DFT results

formula, symmetry, case, method, remark, result
gas-phase dissociative electron attachment e⁻ + SiF3(OSiMe3) → SiF3⁻ + OSiMe3, -, -, ωB97M-V//ωB97X-D3(BJ), not checked against measurements, thermodynamic threshold energy at 0 K 3.75 eV
adsorbed Ta(CH3)3Cl2 + adsorbed H → adsorbed Ta(CH3)3Cl + adsorbed HCl on Si-terminated TaSi2(10-12), -, -, rev-vdW-DF2, this method puts whole depositions too far uphill, reaction energy with each species adsorbed separately 1.33 eV
α-cristobalite SiO2(101) slab bearing 4.9 single silanols (≡Si-OH) per square nanometer of surface, -, "band of the antisymmetric Mo-Cl stretch of Cl bonded to Mo (the lower in wavenumber of 2 such; one mode per cell) at the reacting site before the step O-MoCl4* + NH3 → O-MoCl3(NH2)* + HCl (earlier: MoCl5 binds at O-H and loses Cl as HCl), cell area 1.6 nm²", DFT-PBEsol, -, average length of the stretching bonds 2.277 Å
amorphous InGaZnO4 of low density (4.75 g/cm³), -, "O atom (bonded to 2 In and 1 Zn at 1.91 to 2.18 Å), defect-free, quenched sample 3", LAK on r²SCAN geometries, "such values missed their lab check; a learned potential made the glass; the sign means little, as η is near 1", ¹⁷O quadrupolar coupling constant C_Q -2.98 MHz
4H-SiC, P63mc, "I on C's site, 4H polytype, hexagonal (h) C site, charge +3, no free-carrier scattering, 1e20 defects/cm³", PBEsol (partly with r²SCAN force constants) + T-matrix and Boltzmann transport, "the same calculation in r2SCAN missed its lab check on dopants that give free carriers; the defect's scattering is probably a little low; from a small supercell, whose images affect the defect strongly", average rate of phonon scattering by defects at 2 THz 2.9 ns⁻¹; average rate of phonon scattering by defects at 3 THz 61 ns⁻¹; average rate of phonon scattering by defects at 4 THz 610 ns⁻¹; average rate of phonon scattering by defects at 6 THz 65 ns⁻¹; average rate of phonon scattering by defects at 8 THz 140 ns⁻¹; average rate of phonon scattering by defects at 12 THz 140 ns⁻¹
Cu, Fm-3m, "Al randomly substituted for Cu, concentration of 2.9 per 100 host sites", DFT-PBEsol, -, "r.m.s. atomic displacement √⟨u²⟩ relative to the lattice sites 0.02 Å; largest principal strain against the perfect crystal at equal volume (in any cell, uncertain by up to 2 points) 0.6 %"
chromium substituting for tungsten next to one hydrogen adatom in free-standing monolayer 2H-WS2, -, -, DFT-HSE06, "such sites, shapes and spins missed their lab check", "Cr Bader charge, charge state 0 1.20 e; H–S bond length to the nearest neighbor (q = 0) 1.36 Å; out-of-plane height of H above the monolayer's outer atomic plane in the 0 charge state 1.08 Å; H Bader charge, charge state 0 0.03 e; overall spin moment when the charge is -1 2 μ_B; Cr–S bond length to the nearest neighbor (q = -1) 2.28 Å"
gaseous GeCl4(py), -, name: tetrachloro(pyridine)germanium, ωB97X-D3(BJ), -, shortest center-to-ligand Ge-Cl distance 2.142 Å; maximum Ge–Cl distance (central atom to ligand) 2.173 Å; distance between the germanium and nitrogen atoms 2.378 Å; smallest angle subtended at germanium by two bonded chlorine atoms 97 °; θ_max(Cl–Ge–Cl) 120 °; smallest ∠(Cl–Ge–N) 81 °